ωB97M-V//ωB97X-D3(BJ) gives the gas-phase ion-pair formation e⁻ + Y(OH)(OiPr)2 → Y(OiPr)2⁺ + OH⁻ + e⁻ (remark: not checked against measurements) a thermochemical threshold energy at 0 K of 8.90 eV.